1. antiperovskite CSnY3, at the r2SCAN equilibrium geometry: r2SCAN + Boltzmann transport with a constant mean free path (remark: not checked against measurements) transverse ordinary magnetoresistance Δρ/ρ0 (three-axis mean, B × mean free path = 100 T·nm) 0.50 %, transverse ordinary magnetoresistance Δρ/ρ0 (three-axis mean, B × mean free path = 1000 T·nm) 14 %, longitudinal Lorentz-force magnetoresistance Δρ/ρ0 (three-axis mean, B × mean free path = 100 T nm) 0.091 %, longitudinal Lorentz-force magnetoresistance Δρ/ρ0 (three-axis mean, B × mean free path = 1000 T nm) 1.9 %
2. non-crystalline InGaZnO4, O atom (bonded to 2 In and 1 Zn; 3.38 Å from the defect) at an O vacancy (charge 0; the missing O was bonded to 1 In, 1 Ga and 1 Zn; nearest metals In at 1.8 Å, Zn at 1.9 Å, Ga at 2.3 Å, In at 2.9 Å and In at 3.5 Å): r2SCAN (remark: such values missed their lab check; a learned potential made the glass) electric quadrupole coupling constant C_Q of the O-17 nucleus 5.17 MHz, η (EFG) 0.19
3. decomposition of adsorbed Al(N(CH3)2)Cl to adsorbed AlCl and N(CH3)2 on the Al/Ir termination of IrAl(110): rev-vdW-DF2 (remark: this method puts whole depositions too far uphill) ΔEr (each adsorbed species calculated separately) 0.51 eV
4. aqueous cleavage of the Si-F bond of Si(SiH3)3-F (a cluster model of silicon after a halogen's etch) by water (helped by NH4⁺), 3 additional explicit water molecules, 1 M etchant, direct pathway without adduct formation: LC-ωPBE-D3(BJ)/SMD//B3LYP-D4 (remark: this method missed its lab check) Δ‡G at 25 °C (greatest increase from the reactants or any preceding local minimum) 76.0 kJ/mol, log10(k_Eyring/s⁻¹) per bond at 25 °C with 1 mol/L etchant -0.5
5. clean Si0.5Ge0.5(100)-p(2×2) surface with buckled dimers, one impact of a neutral 25 eV Ar atom, incident along the normal, aimed at a point 0.1 Å from the highest atom, which is Ge, on a line that passes 0.09 Å from Ge at the top and 1.84 Å from Ge 1.7 Å below the top, slab at 0 K: r2SCAN (remark: not checked against measurements; a longer run might end differently; one trajectory, not a mean) E_final − E_initial (relaxed slab + outgoing species at rest vs. untouched slab + free projectile) 3.14 eV
6. gas-phase dissociation Rh(PMe3) → Rh + PMe3: ωB97M-V//ωB97X-D3(BJ) (remark: not checked against measurements; a ground state's spin is unsure; an atom's spin-orbit lowering may be too small) bond dissociation energy D_0 2.22 eV
7. Ge4SSe3 [No. 2], substitutional As on the Ge site, ordered alloy, 2i site coordinated by 1 S and 2 Se, average bond length 2.53 Å, elemental reservoirs: r2SCAN+rVV10 with HSE06 band edges (remark: not checked against measurements) ΔHf (EF = E_VBM + Eg/2) 0.91 eV, q minimizing the formation energy E_f(q) at EF = Eg/2 above the VBM 1 e
8. BNB on Mo(321): optB88-vdW//rev-vdW-DF2 (remark: the same calculation in rev-vdW-DF2 missed its lab check) formation energy relative to BH3(g), NH3(g) and H2(g) -3.26 eV
9. Rh [Fm-3m], free-standing 1.35 nm thick (110) film, 10 atomic layers: PBEsol + non-self-consistent spin-orbit coupling on rescaled r2SCAN geometries (remark: functionals differ widely on its moments) N(EF) 1.42 states/(eV atom)
10. clean TiN(100), C atom (bonded to 2 H, C and S) of intact adsorbed BuSH, adsorbed at an areal density of 0.86/nm²: r2SCAN on r2SCAN+rVV10 geometries (remark: the hole is probably overscreened in this small cell) net Bader charge of the core-ionized carbon atom, core-hole charge included -1.08 e, gain in QTAIM electron population of the adsorbate due to the core hole (exaggerates the charge transfer) 0.79
11. substitutional lanthanum at the Hf site in the 180° polarization domain wall lying on (100) in Pca2_1 Hf0.5Zr0.5O2, tetragonal motif maintained, polar layers lined up, layer-by-layer cation alternation along the c axis, -1 charge state, defect at x = 0, y = 0, z = 0 of the nonpolar parent cell, 1 defect per 51 Å² of domain wall: LDA on r2SCAN+rVV10 geometries (remark: not checked against measurements; uncorrected for its images' field, which can attract the wall) magnitude of the defect energy difference between the two domains 0.028 eV
12. gas-phase dissociative ionization e⁻ + InMe3(NHMe2) → InMe2(NHMe2)⁺ + CH3 + 2 e⁻: ωB97M-V//ωB97X-D3(BJ) (remark: not checked against measurements) thermochemical threshold at 0 K 7.81 eV
13. amorphous In-Zn-O with In:Zn = 1:3, Zn atom (bonded to 4 O; 3.62 Å from the defect) at an O vacancy (charge 0; the missing O was bonded to 1 In and 3 Zn; nearest metals Zn at 1.7 Å, Zn at 1.9 Å, In at 2.2 Å, Zn at 2.4 Å and Zn at 3.1 Å): HSE06 on r2SCAN geometries (remark: such values missed their lab check; a learned potential made the glass; it may ionize in a larger cell; the sign means little, as η is near 1) C_Q(⁶⁷Zn) -16.0 MHz
14. NbC [Fm-3m], Nb migration by the vacancy mechanism, self-diffusion: r2SCAN ground-state relaxation volume -3.1 Å3, transition-state relaxation volume 4.7 Å3
15. a-Ta2O5 with a surface OH coverage of 4.7 per nm², reaction Ru(tmm)(CO)3 → Ru(tmm)(CO)2* + CO (Ru(tmm)(CO)3 = tricarbonyl(trimethylenemethane)ruthenium) at a full inhibitor layer of aniline (bound by aniline + OH* → C6H6N* + H2O; 3.9 per nm²), surface cell area 1.27 nm², p = 10 Pa: transition-state theory on r2SCAN+rVV10 (remark: not checked against measurements; from a constrained structure, not a true saddle; one patch of a glass that a learned potential made; the final products' energy is unknown; the slab has a lower form; with estimated vibrations) base-10 logarithm of the per-site net rate in s⁻¹ at 150 °C, assuming no competing reactions -43.2, base-10 logarithm of the per-site net rate in s⁻¹ at 250 °C, assuming no competing reactions -35.1, base-10 logarithm of the per-site net rate in s⁻¹ at 350 °C, assuming no competing reactions -29.6
16. aqueous conversion of [Pb(C3H4N2)(H2O)4]²⁺ (roughly square pyramidal, singlet, ligand bound by 1 ring N, protonated at ring N) to [Pb(C3H4N2)(H2O)3]²⁺ (seesaw, singlet, ligand bound by 1 ring N, protonated at ring N), balanced by liquid water; ligand, in any protonation state: pyrazole: LC-ωPBE-D3(BJ)/SMD//B3LYP-D4 with no outer waters (remark: not checked against measurements) ΔG° at 25 °C -10.3 kJ/mol